PBEsol on HSE06 geometries gives a N interstitial (N_i) in Ga1 N1 (charge +1, spin 1, about Cs symmetry, nucleus: Ga with 4 N at 1.90 to 1.96 Å, 1.96 Å from the atom with the most spin, mean of 3 alike) (remark: the isotropic part lacks core polarization) an A_iso(⁶⁹Ga) of 61.3 MHz and a b(⁶⁹Ga) (axial hf term, A∥ = a + 2b) of 11.6 MHz. HSE06 hybrid DFT gives a single oxygen vacancy flanked by 2 N that substitute for 2 O, near the interface of amorphous HfO2 on amorphous In2O3 (1.3 Å into the a-In2O3 from interface 1) (remark: one site in one model; this method missed its lab check) an isotropic hyperfine coupling constant A_iso of the 14N nucleus with the most spin density, charge state +3 of 25.1 MHz.